DFT results

At the rev-vdW-DF2 level, adsorbed CH3CH2CH3 on Al-terminated Ni2Al3(10-11) (remark: this method missed its lab check on binding energies) shows a Gibbs free energy change on adsorption (harmonic) at 200 °C and 10 Pa of 0.73 eV, a Gibbs free energy change on adsorption (harmonic) at 300 °C and 10 Pa of 0.94 eV and a Gibbs free energy change on adsorption (harmonic) at 400 °C and 10 Pa of 1.14 eV.
At the rev-vdW-DF2 level, SiI3N(CH3)2 adsorbed on Si-terminated HfSi(210) (axes b < c < a) (remark: this method missed its lab check on binding energies; an adsorbate has partly split; some starts fell apart, so it may be short-lived) shows a Gibbs free energy change on adsorption (harmonic) at 200 °C and 10 Pa of -1.14 eV, a Gibbs free energy change on adsorption (harmonic) at 300 °C and 10 Pa of -0.86 eV and a Gibbs free energy change on adsorption (harmonic) at 400 °C and 10 Pa of -0.59 eV.
According to r2SCAN+rVV10//rev-vdW-DF2, Al(CH3)2Cp adsorbed on Al-terminated D023-ZrAl3(110) (remark: the same calculation in rev-vdW-DF2 missed its lab check on binding energies; some starts fell apart, so it may be short-lived) has a Gibbs free energy change on adsorption (harmonic) at 200 °C and 10 Pa of -0.11 eV, a Gibbs free energy change on adsorption (harmonic) at 300 °C and 10 Pa of 0.19 eV and a Gibbs free energy change on adsorption (harmonic) at 400 °C and 10 Pa of 0.48 eV.
At the rev-vdW-DF2 level, BHI2 on the (111) surface of molybdenum (remark: this method missed its lab check on binding energies; some starts fell apart, so it may be short-lived) shows a Gibbs free energy change on adsorption (harmonic) at 200 °C and 10 Pa of 0.02 eV, a Gibbs free energy change on adsorption (harmonic) at 300 °C and 10 Pa of 0.28 eV and a Gibbs free energy change on adsorption (harmonic) at 400 °C and 10 Pa of 0.52 eV.
According to r2SCAN+rVV10//rev-vdW-DF2, CF3C(O)CCOH on the (100) surface of rhodium (remark: the same calculation in rev-vdW-DF2 missed its lab check on binding energies) has a Gibbs free energy change on adsorption (harmonic) at 200 °C and 10 Pa of -3.60 eV, a Gibbs free energy change on adsorption (harmonic) at 300 °C and 10 Pa of -3.28 eV and a Gibbs free energy change on adsorption (harmonic) at 400 °C and 10 Pa of -2.96 eV.
At the r2SCAN+rVV10//rev-vdW-DF2 level, ZnF2 on the (111) surface of platinum (remark: the same calculation in rev-vdW-DF2 missed its lab check on binding energies) shows a Gibbs free energy change on adsorption (harmonic) at 200 °C and 10 Pa of -0.43 eV, a Gibbs free energy change on adsorption (harmonic) at 300 °C and 10 Pa of -0.22 eV and a Gibbs free energy change on adsorption (harmonic) at 400 °C and 10 Pa of -0.01 eV.
At the rev-vdW-DF2 level, AlH2Cp adsorbed on Al/Ru-terminated RuAl(110) (remark: this method missed its lab check on binding energies; an adsorbate's ring lies on the surface, and has nearly left its metal) shows a Gibbs free energy change on adsorption (harmonic) at 200 °C and 10 Pa of -2.91 eV, a Gibbs free energy change on adsorption (harmonic) at 300 °C and 10 Pa of -2.61 eV and a Gibbs free energy change on adsorption (harmonic) at 400 °C and 10 Pa of -2.31 eV.
According to RPBE//rev-vdW-DF2, Al(C2H5)2(EtCp) adsorbed on Al-terminated NiAl(100) (remark: the same calculation in rev-vdW-DF2 missed its lab check on binding energies; an adsorbate's ring lies on the surface, and has nearly left its metal; some starts fell apart, so it may be short-lived) has a Gibbs free energy change on adsorption (harmonic) at 200 °C and 10 Pa of 0.65 eV, a Gibbs free energy change on adsorption (harmonic) at 300 °C and 10 Pa of 1.00 eV and a Gibbs free energy change on adsorption (harmonic) at 400 °C and 10 Pa of 1.33 eV.
According to rev-vdW-DF2, HCN on the (100) surface of iridium (remark: this method missed its lab check on binding energies) has a Gibbs free energy change on adsorption (harmonic) at 200 °C and 10 Pa of -1.01 eV, a Gibbs free energy change on adsorption (harmonic) at 300 °C and 10 Pa of -0.75 eV and a Gibbs free energy change on adsorption (harmonic) at 400 °C and 10 Pa of -0.49 eV.
At the optB88-vdW//rev-vdW-DF2 level, CH3OH on Al/Cu-terminated θ-CuAl2(101) (remark: the same calculation in rev-vdW-DF2 missed its lab check on binding energies) shows a Gibbs free energy change on adsorption (harmonic) at 200 °C and 10 Pa of 0.43 eV, a Gibbs free energy change on adsorption (harmonic) at 300 °C and 10 Pa of 0.66 eV and a Gibbs free energy change on adsorption (harmonic) at 400 °C and 10 Pa of 0.90 eV.
At the optB88-vdW//rev-vdW-DF2 level, cyclo-CH2CH2CH2CH2CH2 adsorbed on the Si/Ti-terminated Ti5Si3(0001) surface (remark: the same calculation in rev-vdW-DF2 missed its lab check on binding energies; the program warned about an electronic state) shows a Gibbs free energy change on adsorption (harmonic) at 200 °C and 10 Pa of 0.64 eV, a Gibbs free energy change on adsorption (harmonic) at 300 °C and 10 Pa of 0.91 eV and a Gibbs free energy change on adsorption (harmonic) at 400 °C and 10 Pa of 1.17 eV.
According to RPBE//rev-vdW-DF2, atomic iodine adsorbed on CoSi2(110) exposing both Co and Si atoms (remark: the same calculation in rev-vdW-DF2 missed its lab check on binding energies) has a Gibbs free energy change on adsorption (harmonic) at 200 °C and 10 Pa of -1.06 eV, a Gibbs free energy change on adsorption (harmonic) at 300 °C and 10 Pa of -0.86 eV and a Gibbs free energy change on adsorption (harmonic) at 400 °C and 10 Pa of -0.66 eV.
At the r2SCAN+rVV10//rev-vdW-DF2 level, c-[CH(SiCl3)CHCHCHCH] adsorbed on Mo5Si3(110) with Si termination (remark: the same calculation in rev-vdW-DF2 missed its lab check on binding energies) shows a Gibbs free energy change on adsorption (harmonic) at 200 °C and 10 Pa of -0.31 eV, a Gibbs free energy change on adsorption (harmonic) at 300 °C and 10 Pa of 0.00 eV and a Gibbs free energy change on adsorption (harmonic) at 400 °C and 10 Pa of 0.31 eV.
According to RPBE//rev-vdW-DF2, AlClI2 adsorbate on Al/Cu-terminated η2-CuAl(001) slab (axes b < c < a) (remark: the same calculation in rev-vdW-DF2 missed its lab check on binding energies) has a Gibbs free energy change on adsorption (harmonic) at 200 °C and 10 Pa of -0.10 eV, a Gibbs free energy change on adsorption (harmonic) at 300 °C and 10 Pa of 0.17 eV and a Gibbs free energy change on adsorption (harmonic) at 400 °C and 10 Pa of 0.44 eV.
According to r2SCAN+rVV10//rev-vdW-DF2, adsorbed CH3I on ZrSi2(021) (axes c < a < b) with Si termination (remark: the same calculation in rev-vdW-DF2 missed its lab check on binding energies) has a Gibbs free energy change on adsorption (harmonic) at 200 °C and 10 Pa of 0.39 eV, a Gibbs free energy change on adsorption (harmonic) at 300 °C and 10 Pa of 0.61 eV and a Gibbs free energy change on adsorption (harmonic) at 400 °C and 10 Pa of 0.83 eV.
At the r2SCAN+rVV10//rev-vdW-DF2 level, PH3 adsorbed on the Si-terminated (10-11) surface of hexagonal MoSi2 (remark: the same calculation in rev-vdW-DF2 missed its lab check on binding energies) shows a Gibbs free energy change on adsorption (harmonic) at 200 °C and 10 Pa of 0.12 eV, a Gibbs free energy change on adsorption (harmonic) at 300 °C and 10 Pa of 0.37 eV and a Gibbs free energy change on adsorption (harmonic) at 400 °C and 10 Pa of 0.61 eV.
At the rev-vdW-DF2 level, Co(acac)3 adsorbed on Co(0001) (acac: acetylacetonate) (remark: this method missed its lab check on binding energies) shows a Gibbs free energy change on adsorption (harmonic) at 200 °C and 10 Pa of -1.03 eV, a Gibbs free energy change on adsorption (harmonic) at 300 °C and 10 Pa of -0.67 eV and a Gibbs free energy change on adsorption (harmonic) at 400 °C and 10 Pa of -0.31 eV.
According to r2SCAN+rVV10//rev-vdW-DF2, Mo((CH3)3CN)2(N(CH3)2)2 adsorbed on Si-terminated Mo3Si(110) (remark: the same calculation in rev-vdW-DF2 missed its lab check on binding energies) has a Gibbs free energy change on adsorption (harmonic) at 200 °C and 10 Pa of -1.56 eV, a Gibbs free energy change on adsorption (harmonic) at 300 °C and 10 Pa of -1.16 eV and a Gibbs free energy change on adsorption (harmonic) at 400 °C and 10 Pa of -0.76 eV.
At the r2SCAN+rVV10//rev-vdW-DF2 level, SiH3Br adsorbed on Sc/Si-terminated ScSi(010) (axes c < a < b) (remark: the same calculation in rev-vdW-DF2 missed its lab check on binding energies; some starts fell apart, so it may be short-lived) shows a Gibbs free energy change on adsorption (harmonic) at 200 °C and 10 Pa of -0.61 eV, a Gibbs free energy change on adsorption (harmonic) at 300 °C and 10 Pa of -0.36 eV and a Gibbs free energy change on adsorption (harmonic) at 400 °C and 10 Pa of -0.12 eV.
According to r2SCAN+rVV10//rev-vdW-DF2, adsorbed CH2CHCHCH2 on Hf/N-terminated HfN(100) (remark: the same calculation in rev-vdW-DF2 missed its lab check on binding energies) has a Gibbs free energy change on adsorption (harmonic) at 200 °C and 10 Pa of -1.65 eV, a Gibbs free energy change on adsorption (harmonic) at 300 °C and 10 Pa of -1.37 eV and a Gibbs free energy change on adsorption (harmonic) at 400 °C and 10 Pa of -1.10 eV.
According to rev-vdW-DF2, Ru(CH2CHCHCH2)(PhEt) adsorbed on Ru(0001) (PhEt: ethylbenzene) (remark: this method missed its lab check on binding energies; a bond is so stretched that an adsorbate may be little more than its pieces) has a Gibbs free energy change on adsorption (harmonic) at 300 °C and 10 Pa of -1.96 eV and a Gibbs free energy change on adsorption (harmonic) at 400 °C and 10 Pa of -1.68 eV.